DFT results

Calculations on the (110) surface plane of orthorhombic CrVO₄ (4.6 Å film) with DFT (PBE) yield a surface energy of 0.45 J/m2.

With DFT (PBE), we obtain for SrPt₃O₄ (strontium platinum oxide) (space group Pm3̄n) a density of states within about 0.4 eV of the Fermi level of 0.223 states/eV per atom.